Simulation summary

* InAlSbAs in P3m1, Te substituting for As, 25% Te: LDA (VWN) calculated gap between filled and empty levels 0.000 eV
* C3Nb4Ta2(110) surface in C2/m, film thickness 5.9 Å: DFT (LDA) surface energy 3.38 J/m²
* InSb3Se2Te4 in Pm: PBE+D3(BJ) calculated band gap 0.00 eV
* luzonite-type In0.25Ga0.75N: GFN1-xTB (tight binding) transverse speed of sound in a polycrystal 2.809 km/s, elastic Debye temperature 389.0 K